## Ge substituting for Al at the (112)[1-10] symmetric tilt grain boundary in θ-CuAl2, one solute atom per 0.83 nm²
r2SCAN results
remark: not checked against measurements; the fracture surfaces are metastable
Rice-Wang change in work of separation per solute atom, solute left in its as-cleaved position (negative if embrittling): -0.43 eV
segregation-induced change in ideal work of fracture per unit area, solute staying at its as-cleaved site: -0.08 J/m²
energy to transfer the solute from a substitutional site in bulk CuAl2 to the free-surface site where cleavage leaves it: -0.47 eV

## 5-atom magnesium cluster on the bare (0001) face of β-Si3N4, lowest-energy structure found, unreacted with the surface
r2SCAN+rVV10 results
remark: this method missed its lab check; the intact adatom is only metastable; the surface is metastable, as it has a lower form; the flat form isn't level
island binding energy per atom with respect to well-separated adatoms (> 0 if bound): -0.39 eV

## CdI2-type HfS2, C at the Hf position (C_{Hf})
r2SCAN+rVV10 results
Bader charge of the C atom in charge state +2: -0.51 e
Bader charge of the C atom in charge state 0: -0.42 e
Bader charge of the C atom in charge state -2: -0.63 e

## inward diffusion of N at the ferromagnetic Co(0001) surface, θ_N = 4.2 nm⁻² (2 atoms/cell), least-bound adatom, IS: lowest on-surface minimum, FS: lowest subsurface minimum at depth ≤ 2.15 Å, rest of the adlayer still adsorbed
BEEF-vdW + harmonic transition-state theory on rescaled rev-vdW-DF2 geometries and vibrations results
remark: not checked against measurements; a lower route may have been missed
decadic logarithm of the 200 °C rate coefficient in s⁻¹: -2.4
decadic logarithm of the 300 °C rate coefficient in s⁻¹: 0.3
decadic logarithm of the 400 °C rate coefficient in s⁻¹: 2.1

## yttrium aluminum garnet (Al5Y3O12), Pd at the Al position (Pd_{Al}), 16a site, CN = 6 (O), d_avg = 1.92 Å
r2SCAN with HSE06 band edges results
remark: less sure for a partly filled d or f shell; the host's gap may be too narrow
(1+/0) thermodynamic transition level above the valence band edge: 3.04 eV
(1+/0) thermodynamic transition level below the conduction band edge: 3.21 eV
(0/1-) thermodynamic transition level above the valence band edge: 3.55 eV
(0/1-) thermodynamic transition level below the conduction band edge: 2.70 eV

## O vacancy near the monoclinic-HfO2(001)/amorphous-SiO2 interface, 1.7 Å into the monoclinic HfO2 from interface 2, total charge +1, reaction: H in the O vacancy → the vacancy + H on a nearby anion
HISS + transition-state theory with a kT/h prefactor results
remark: one path at one site in one model; not checked against measurements
log10 of the ZPE-corrected forward rate constant in s⁻¹ at 125 °C: -23.5
log10 of the ZPE-corrected forward rate constant in s⁻¹ at 400 °C: -8.4
log10 of the reverse-reaction rate per second with zero-point vibrational energy correction, 125 °C: 2.6
log10 of the reverse-reaction rate per second with zero-point vibrational energy correction, 400 °C: 7.0

## cubic Rh [Fm-3m], solute Al on the (111) surface, Al substituting for a surface-layer Rh atom at the foot of the close-packed B-type step (triangular microfacet) on unreconstructed vicinal (332), terrace width 12.3 Å, one Al per 8.0 Å of step
PBEsol results
remark: converged only to about 0.04 eV
work function change relative to the clean surface: 0.04 eV

## additional lanthanum atom in the amorphous Si4O5N2 matrix, q = +1, cell-to-cell mean
r2SCAN results
remark: a learned potential made the glass
net spin moment at the start of migration: 0.0 μ_B
nearest-neighbor distance of La in the initial state of migration: 2.18 Å
host strain energy at the start of the migration path: 6.78 eV

## adsorbate-free β-Ga2O3(010), surface Ga atom (bonded to 3 O, and to Cl of the adsorbate; 0.1 Å above the adsorbate-free surface's top heavy atom; Ga-O 1.77 to 1.91 Å, Ga-adsorbate Cl 2.31 Å; one of 2 alike) beside reacted HfCl4 (split into Cl3Hf (on Ga and O) and Cl (on Ga)), at a coverage of 0.73/nm²
r2SCAN ΔSCF on r2SCAN+rVV10 geometries results
remark: its lab check passed, but had no case like this; the surface is metastable, as it has a lower form; other products may be lower
Ga 2p3/2 CLS relative to the substrate component: 0.14 eV
ΔBE_initial(Ga 2p3/2) vs. substrate peak: 0.22 eV
Ga 2p3/2 XPS shift due to final-state effects, measured from the substrate's own peak: -0.08 eV

## amorphous phase of In-Ga-Zn-O with 4:1:1 cation stoichiometry, In atom (bonded to 5 O; to 6 O without the defect; 2.38 Å from the defect) at an O vacancy (charge 0; the missing O was bonded to 2 In, 1 Ga and 1 Zn; nearest metals Zn at 1.7 Å, Ga at 1.7 Å, In at 2.4 Å, In at 2.4 Å and Ga at 3.3 Å)
HSE06 on r2SCAN geometries results
remark: such values missed their lab check, which had only other elements; a learned potential made the glass; the sign means little, as η is near 1
¹¹⁵In NQCC (C_Q): -151 MHz

## rutile GeO2 [P4_2/mnm], Fe at the Ge position (Fe_{Ge}), charge -1, spin 5/2, about D2h symmetry, nucleus: O with 3 Ge at 1.87 to 1.89 Å, 4.37 Å from the atom with the most spin, mean of 2 alike
HSE06 results
isotropic ¹⁷O HFCC: -1.55 MHz
anisotropic part b of the ¹⁷O hyperfine interaction (A∥ = a_iso + 2b): -0.27 MHz
electric quadrupole interaction constant eQV_zz/h of O-17: 7.72 MHz
asymmetry of the EFG tensor: 0.08
net spin within the atom's Voronoi cell: 0.005 electrons
PAW-sphere s spin population of the atom: 0.001 electrons

## Ga-Zn-O in the amorphous phase (Ga:Zn at. ratio 1:2), O atom (bonded to 1 Ga and 2 Zn; 3.00 Å from the defect) at an O vacancy (charge 0; the missing O was bonded to 1 Ga and 2 Zn; nearest metals Zn at 1.3 Å, Ga at 1.6 Å, Zn at 1.7 Å, Zn at 3.4 Å and Ga at 3.5 Å)
r2SCAN results
remark: such values missed their lab check; a learned potential made the glass
¹⁷O C_Q: 5.55 MHz
asymmetry ηQ of the quadrupole coupling tensor: 0.55